{"formula": "gas-phase reaction CoCp(CO)2 + Si(CH3)(OSiH3)3 → Co(CH3)(CO)2 + Si(OSiH3)3(cyclo[CHCHCHCHCH])", "case": "second reactant: a molecular model of a methyl; surface modeled: a low-k organosilicate", "xc": "PW6B95-D3(BJ)//ωB97X-D3(BJ)", "remark": "not checked against measurements", "activation enthalpy at 298 K (from separated reactants, triplet path) [kJ/mol]": 237.0}